Crystal & Space group & System & Theory & Remark & ε_s & measured \\
\hline
MgZnCd2Te4 & Cm & -1.5% biaxial strain in the (010) plane & DFT-PBEsol & doubtful & 11 & - \\
CsNO₃ & #160 & - & DFT-PBEsol & - & 5 & CsNO3 (phase not stated): static permittivity 9.4 (single crystal, along a, 298 K, at 500 kHz) \\
Rb₂SCl₆ & #225 & uniaxial strain ε = +0.5% along [111] & DFT-PBEsol & - & 8 & - \\
AuK₂Cs₃Sb₂ & #166 & +1.2% isotropic strain within the (0001) plane & DFT-PBEsol & - & 14 & - \\
Au2In2Te3Se & P1 & - & DFT-r2SCAN & doubtful & 14 & - \\
dolomite-type BaB₂SnO₆ & - & -1% isotropic strain within the (0001) plane & DFT-r2SCAN & - & 10 & unstrained BaB2SnO6 (R-3): static permittivity 8.5 (low-temperature cofired ceramic) \\
Zn₃BeTe₃S & #8 & - & DFT-PBEsol & - & 11 & - \\
KNa4CuO2Se & P4/mmm & - & r2SCAN+D3(BJ) & - & 7 & - \\
TiIn₂O₅ & #63 & - & DFT-PBEsol & - & 22 & - \\
LuInRb₂S₄ & #10 & at the lattice parameters of Rb₂InScS₄ & DFT-r2SCAN & - & 12 & - \\
SnPb₃O₆ & #148 & +2% strain along the [112̄0] axis, no transverse cell relaxation & DFT-r2SCAN & - & 60 & - \\
ScCaKF₆ & #174 & - & DFT-r2SCAN & - & 12 & - \\
CsC₂O₂ & #12 & uniaxial strain ε = +1.2% along [010] & DFT-PBEsol & - & 7 & - \\
Nb₂GaInMg₄N₈ & #6 & - & DFT-PBEsol & - & 11 & - \\
wurtzite MgTe & - & -3% strain along the [112̄0] axis, no transverse cell relaxation & DFT (LDA) & - & 8 & unstrained MgTe (β, wurtzite, P63mc): static permittivity 6.1 \\
Rb3Ag3Sb2 & R-3m & - & DFT-PBEsol & - & 13 & - \\
rhombohedral NbKO₃ & #160 & +2% biaxial (112̄0) strain at constant perpendicular cell length & r2SCAN+D3(BJ) & - & 25 & unstrained NbKO3 (perovskite, Amm2): static permittivity 700 (298 K) \\
AlLaS₂ & #31 & - & DFT-PBEsol & - & 28 & - \\
HfO₂ & #31 & [100], [010] shear strain component = +1.12% & DFT-PBEsol & - & 21 & unstrained HfO2 (phase not stated): static permittivity 21 (approximate value) \\
TiZrBa₂O₆ & #225 & - & DFT-r2SCAN & doubtful: two programs disagree under PBEsol & 126 & - \\
GeSe₂ & #92 & - & DFT-r2SCAN & - & 11 & - \\
Rb3AuCl2 & Immm & - & DFT-PBEsol & - & 6 & - \\
spinel Mg₂GeO₄ & - & +2% biaxial (001) strain at constant perpendicular cell length & DFT-PBEsol & - & 9 & - \\
wolframite-type TaInO₄ & - & uniaxial strain ε = +0.5% along [010] & DFT-PBEsol & - & 18 & - \\
CsAgOsO4 & I-4 & - & DFT-r2SCAN & doubtful & 6 & - \\
Ca₂SrBaO₂S₂ & #156 & at the lattice parameters of BaSrCd₂O₂S₂ & DFT-PBEsol & - & 9 & - \\
KHIBr & #186 & - & DFT-PBEsol & - & 7 & - \\
Ti2Rh2AsP & P-4m2 & - & r2SCAN+D3(BJ) & doubtful & 24 & - \\
Pd₂Rb₄SeS₃ & #8 & - & DFT-PBEsol & - & 10 & - \\
ZnK₂GeCl₆ & #146 & - & DFT-PBEsol & - & 6 & - \\
In₂Na₂OSe₃ & #5 & at the lattice parameters of Na₂Ga₂OSe₃ & r2SCAN+D4 & - & 9 & - \\
HfSc₂BaO₆ & #146 & - & DFT-r2SCAN & - & 18 & - \\